Formula, Case, Method, Remark, Result, experimental value
cubic diindium trioxide, "vacancy on the indium sublattice next to a gallium atom occupying an indium lattice site, In sites with 6 O ligands, mean bond length 2.19 Å, and 6 O ligands, mean bond length 2.19 Å, net spin moment 0 μB when the charge is -1 and 1 μB when it is -2, metastable geometry at charge -1", DFT-r2SCAN, a lower electronic state was found; one charge is never the lowest (negative U); from an extrapolated curve; such values missed their lab check, "lattice relaxation energy in charge state -2, starting from the relaxed structure of charge state -1 3.04 eV", -
fluorite calcium difluoride, "chromium hopping between interstitial positions, path: the lowest for long-range travel, charge +3", DFT-r2SCAN, not checked against measurements, migration energy ΔEm 2.13 eV; migration volume (positive if pressure raises the barrier) 6.1 Å³, -
"AlN(0001), with three F for every four top Al atoms", "C atom (bonded to H and 2 C; C-C 1.41 Å; one of 4 alike) of intact adsorbed aniline, coverage 1.00 per nm²", r2SCAN ΔSCF on r2SCAN+rVV10 geometries, not checked against measurements; the slab has an unscreened polarization field; a bond of the surface opens, "C 1s core-level shift (CLS) vs. C bonded to H and 2 C in gas-phase aniline, averaged over 4 such atoms 1.23 eV; initial-state part of the C 1s shift (relative to C bonded to H and 2 C in gaseous aniline, a mean over 4 such atoms) 2.45 eV; final-state (screening) part of the C 1s shift (relative to C bonded to H and 2 C in gaseous aniline, a mean over 4 such atoms) -1.22 eV", -
single Co adatom on Rh(111) with both in-plane lattice constants reduced by 1.5%, -, DFT-PBEsol, -, "closest Rh separation at the energetically most favourable adsorption site 2.33 Å; height h at the preferred adsorption site, above the top atom of the clean surface 1.75 Å; Bader partial charge at the energetically preferred site 0.33 e; absolute Hirshfeld spin moment of the adatom at its most stable site 2.15 μB; hcp versus fcc hollow energy difference, hcp minus fcc -0.044 eV", -
amorphous hydrogenated silicon carbide (a-SiC:H) containing 42 at.% hydrogen (Si40C44H60 model), "reaction Si-C + HCl → Si-Cl + H-C of one molecule with one Si-C bond, at one 1.88 Å bond picked for a low transition state, with the attacked Si bonded to 3 C and 1 Si, and the leaving C to 2 H and 2 Si at angles of 111°, 111° and 112° to the bond, at the transition state", r2SCAN+rVV10, the glass is a bond-switching model, imaginary frequency ν‡ with the rest of the glass network frozen 202 1/cm; distance between the attacked Si and the leaving C 2.23 Å; Si(attacked)–Cl(molecule) distance 3.09 Å; distance d(Cl–H) between the molecule's Cl and the H being transferred 1.87 Å; d(C_leaving–H_transferred) 1.23 Å, -
polar orthorhombic (Pca21) Hf0.25Zr0.75O2 with Al on 6.25% of the cation sites and compensating vacancies on 1.56% of the O sites, "stress-free, one quasi-random Zr23Hf7Al2O63 cell, uniform polarization reversal with the polar and spacer layers swapping roles", DFT-r2SCAN, not checked against measurements, switching barrier Eb 31.1 meV per formula unit; energy difference between the reversed and initial states at fixed dopant positions 23.1 meV per formula unit; Ps = ΔP/2 along the c axis 37.9 μC/cm2, -
hexagonal cadmium monosulfide, interstitial lithium, HSE06 + a hydrogenic model with r2SCAN's band mass, a lower state may be missing; this method missed its lab check, donor level (+1/0) above Ev 2.20 eV; donor level (+1/0) below Ec 0.03 eV, "CdS (P63mc): defect level below the conduction band = 28.6 meV, or 0.0286 eV (for Li, interstitial donor)"
non-crystalline HfSiO4, "reaction Si-O + NH3 → Si-NH2 + H-O of one molecule with one Si-O bond, at a typical Si–O–Si linkage of 133°, breaking bond 1.62 Å, target Si bonded to 4 O, leaving O to 2 Si", r2SCAN on r2SCAN+rVV10 geometries, not checked against measurements; a learned potential made the glass; other bonds change too; the search is unsure in glasses with a metal, energy of the pre-reaction complex relative to the gas-phase molecule and the bare glass -0.47 eV, -
a-SiO2 surface at a coverage of 4.1 OH/nm², "band of the torsion of OH bonded to Si (one mode per cell) at the reacting site before the step O-H* + Si(nPr)(OMe)3 → O-Si(OMe)3* + C3H8, computational cell 1.5 nm² in area", DFT-PBEsol, "not checked against measurements; one small patch, and a learned potential made the glass; less sure, as it couples to atoms that were held", "infrared intensity I⊥ (per cell, field perpendicular to the surface plane) 9.4 km/mol", -
H interstitial near the interface between HfO2 and Ga-terminated GaAs(001), "0.1 Å into the GaAs from interface 2, the lower cation-terminated (001) face of GaAs against HfO2, bonded to 1 O at charge +1, bonded to 1 Ga + 1 Hf at charge -1, Fermi level at the VBM of GaAs, against H2 molecules", DFT-HSE06, one site in one model; not checked against measurements, E^f (q = +1) -0.26 eV; E^f (q = -1) 1.82 eV, -
gaseous VMe3, name: trimethylvanadium, binary-encounter-Bethe (BEB) theory on G0W0 levels//ωB97X-D3(BJ), not checked against measurements, total ionisation cross section σ_ion for 10 eV electrons 0.225 Å²; total ionisation cross section σ_ion for 12 eV electrons 1.03 Å²; total ionisation cross section σ_ion for 15 eV electrons 2.81 Å²; total ionisation cross section σ_ion for 20 eV electrons 6.28 Å²; total ionisation cross section σ_ion for 30 eV electrons 10.9 Å²; total ionisation cross section σ_ion for 50 eV electrons 14.3 Å², -
"hydroxylated α-Al2O3(1-102), with 4.1 terminal OH and 4.1 bridging OH per nm²", "surface Al atom (bonded to 5 O, and to O of the adsorbate; 1.6 Å below the adsorbate-free surface's top heavy atom) beside intact adsorbed EtOH, coverage 0.82 per nm²", PBEsol ΔSCF on r2SCAN+rVV10 geometries, -, ΔEB(Al 2p3/2) relative to the substrate line 0.26 eV, -
Ta(CH3)(NH)Cl/ε-TaN(10-11) (N-terminated surface), -, rev-vdW-DF2, "some starts fell apart, so it may be short-lived", maximum C-H bond length within the adsorbate 1.16 Å; d(Ta–Cl) in the adsorbate 2.32 Å; d(Ta–N) in the adsorbate 2.03 Å; d(N–H) in the adsorbate 1.03 Å, -
bare wurtzite ZnO(10-10), "etch step *ZnF + HF(g) → *ZnF-F + H (on 1 O), where F is shared with Zn (HF splitting its H-F bond; once the site has reacted with 1 HF), 1.34 nm² cell", r2SCAN+rVV10, -, "slab valence band maximum (VBM) including surface states, relative to vacuum, before reaction -6.16 eV; position of the slab's lowest empty level prior to reaction, with the vacuum level set to zero -4.92 eV; change in the slab's outward dipole per simulation cell on going from the unreacted surface to the saddle point -0.24 e Å", -
monoclinic zirconium(IV) oxide, "silicon atom occupying a zirconium lattice site next to a nitrogen atom occupying an oxygen lattice site, charge +2, spin 1/2, on the O site with 3 Zr at a mean 2.09 Å, about C1 symmetry, nucleus: O with 1 Si at 1.71 Å and 2 Zr at 2.16 to 2.21 Å, 2.38 Å from the atom with the most spin", PBEsol on HSE06 geometries, -, isotropic hyperfine interaction with the oxygen-17 nucleus -22.3 MHz; electron–nuclear dipolar coupling constant T for ¹⁷O (A∥ = A_iso + 2T) -7.66 MHz; oxygen-17 quadrupole coupling constant (QCC) -3.41 MHz; N↑ − N↓ in the atom's Voronoi cell 0.049 electrons, -
Ru(0001) surface with a 1/4 ML p(2×2) oxygen adlayer in hcp hollow sites, "Nb atom (bonded to 5 Cl, and to O of the surface) of intact adsorbed NbCl5, adsorption density 0.99 nm⁻²", r2SCAN ΔSCF on r2SCAN+rVV10 geometries, "its lab check passed, but had no case like this; its calibration, in a metal, may not carry over; less sure for a transition metal in a compound", "Nb 3d5/2 core-level binding energy (CLBE, Fermi-level reference, aligned to one measured peak) 205.02 eV", -